Calculated properties

Calculations on AlBGa2P4 (Amm2) (uniaxial [010] strain of -4.5%, laterally clamped) with PBEsol (remark: doubtful) yield a ⟨ε_∞⟩ of 10.53 and a polarization-averaged long-wavelength refractive index of 3.245.